formula, symmetry, theory, result
VRh2, "Pnma, No. 62", r²SCAN, bare Drude plasma energy 3.04 eV; lowest unscreened intraband plasma energy over electric-field directions 2.76 eV; ħω of the lowest plasmon 10.43 eV; solar absorptance of an opaque sample 36 %; daylight transmittance of a 10 nm film 8 %; spectral width of the indefinite-permittivity range 0.00 eV
Y3Ni7Si4, "C2/m, No. 12", r²SCAN, bare Drude plasma energy 2.52 eV; lowest unscreened intraband plasma energy over electric-field directions 2.07 eV; ħω of the lowest plasmon 16.80 eV; quasi-static Q_LSPR (−ε_1/ε_2) at 633 nm 0.07; solar absorptance of an opaque sample 43 %; daylight transmittance of a 10 nm film 26 %
SnAsSe4, "C2/m, No. 12", r²SCAN+rVV10, bare Drude plasma energy 2.64 eV; lowest unscreened intraband plasma energy over electric-field directions 1.40 eV; ħω of the lowest plasmon 8.22 eV; interband transition threshold 0.31 eV; solar absorptance of an opaque sample 64 %; daylight transmittance of a 10 nm film 48 %
BiHfGe2O8, I-4m2, r²SCAN, bare Drude plasma energy 2.42 eV; lowest unscreened intraband plasma energy over electric-field directions 0.33 eV; ħω of the lowest plasmon 1.31 eV; interband transition threshold 1.88 eV; transparency window width above the plasmon energy 0.57 eV; solar absorptance of an opaque sample 75 %